Relaxed structures from a DFT study of the aqueous cleavage of the Ge-H bond of GeH(SiH3)2-H (a cluster model of SiGe) by HF with H3O⁺; 3 further explicit waters, its parts already together

They can include metastable forms and fragments. Learned potentials proposed many of the starting structures.

The reactants' complex (1 F, 1 Ge, 18 H, 4 O and 2 Si atoms, charge +1, singlet), relaxed in B3LYP-D4 in a continuum of water:
26
pbc="F F F"
Si -2.095 1.829 -1.676
Ge -1.242 -0.403 -1.588
Si -2.24 -1.634 0.203
H 0.289 -0.358 -1.418
F 3.288 -0.047 -0.718
O 1.973 1.881 -0.316
O 1.996 -2.087 0.097
O 0.879 -1.333 2.14
O 0.276 1.271 1.69
H -1.414 2.628 -2.729
H -1.877 2.496 -0.364
H -3.554 1.816 -1.959
H -1.536 -1.121 -2.924
H -1.544 -2.929 0.422
H -2.194 -0.846 1.461
H -3.664 -1.913 -0.122
H 2.684 0.829 -0.548
H 1.457 2.105 -1.109
H 2.524 -1.304 -0.26
H 1.309 1.685 0.401
H 1.306 -2.283 -0.564
H 1.493 -1.754 1.021
H 0.647 -0.372 2.035
H 1.482 -1.387 2.9
H 0.422 1.845 2.46
H -0.663 1.386 1.465

The products' complex (1 F, 1 Ge, 18 H, 4 O and 2 Si atoms, charge +1, singlet), relaxed in B3LYP-D4 in a continuum of water:
26
pbc="F F F"
Si 0.986 0.384 2.191
Ge 0.204 -1.838 1.716
Si 1.294 -3.104 -0.008
H -1.307 -2.35 -2.444
F -1.493 -1.56 1.022
O -1.881 0.319 -0.753
O -1.703 2.627 0.288
O 0.247 0.582 -2.1
O 0.751 3.026 -0.916
H -0.141 1.188 2.724
H 2.069 0.285 3.2
H 1.509 1.001 0.95
H -0.145 -2.654 2.976
H 0.473 -4.29 -0.353
H 1.472 -2.238 -1.198
H 2.618 -3.53 0.509
H -1.725 -2.741 -1.942
H -1.878 1.232 -0.258
H -1.011 0.337 -1.326
H -1.777 -0.402 -0.075
H -0.813 2.882 -0.056
H -1.622 2.631 1.255
H 0.933 -0.068 -1.875
H 0.562 1.444 -1.734
H 0.869 3.808 -1.48
H 1.51 3.031 -0.311
